Computed values

| Formula | Space group | Functional | Result |
|---|---|---|---|
| Li4RhF7 | F-43m | r²SCAN | mean Bader effective charge QB of Li 0.91 e; mean Bader effective charge QB of Rh 1.71 e; mean Bader effective charge QB of F -0.76 e |
| CaLaY2 | P4mm | r²SCAN | mean Bader effective charge QB of Ca 0.93 e; mean Bader effective charge QB of La -0.47 e |
| KCuPaSe3 | Cmcm | r²SCAN+rVV10 | mean Bader effective charge QB of K 0.82 e; mean Bader effective charge QB of Cu 0.31 e; mean Bader effective charge QB of Pa 2.07 e; mean Bader effective charge QB of Se -1.07 e |
| Cs2LiCr(CN)6 | Fm-3m | r²SCAN | mean Bader effective charge QB of Cs 0.93 e; mean Bader effective charge QB of Li 0.92 e; mean Bader effective charge QB of Cr 1.65 e; mean Bader effective charge QB of C 0.70 e; mean Bader effective charge QB of N -1.44 e |
| Ba2SmInSe5 | Cmc21 | r²SCAN+rVV10 | mean Bader effective charge QB of Ba 1.46 e; mean Bader effective charge QB of Sm 1.86 e; mean Bader effective charge QB of In 1.09 e; mean Bader effective charge QB of Se -1.17 e |
| Cs2Sr2USe6 | C2/m | r²SCAN+rVV10 | mean Bader effective charge QB of Cs 0.80 e; mean Bader effective charge QB of Sr 1.50 e; mean Bader effective charge QB of U 2.03 e; mean Bader effective charge QB of Se -1.10 e |
| Sc4Pd2AgAu | R-3m | r²SCAN | mean Bader effective charge QB of Sc 1.61 e; mean Bader effective charge QB of Pd -1.64 e; mean Bader effective charge QB of Ag -1.29 e; mean Bader effective charge QB of Au -1.85 e |
| WPd2Pt | P4mm | r²SCAN | mean Bader effective charge QB of W 0.94 e; mean Bader effective charge QB of Pd -0.20 e; mean Bader effective charge QB of Pt -0.53 e |
| Sr4Nb2O9 | Immm | r²SCAN | mean Bader effective charge QB of Sr 1.63 e; mean Bader effective charge QB of Nb 2.81 e; mean Bader effective charge QB of O -1.35 e |
| FrLiMgS2 | I-4m2 | r²SCAN+rVV10 | mean Bader effective charge QB of Fr 0.81 e; mean Bader effective charge QB of Li 0.87 e; mean Bader effective charge QB of Mg 1.66 e; mean Bader effective charge QB of S -1.67 e |
| Sr2MgCu3Sb4 | P-4m2 | r²SCAN | mean Bader effective charge QB of Sr 1.43 e; mean Bader effective charge QB of Mg 1.57 e; mean Bader effective charge QB of Cu -0.14 e; mean Bader effective charge QB of Sb -1.00 e |
| Mn2PdCuN | P4/mmm | r²SCAN | mean Bader effective charge QB of Mn 1.00 e; mean Bader effective charge QB of Pd -0.91 e; mean Bader effective charge QB of Cu 0.42 e; mean Bader effective charge QB of N -1.52 e |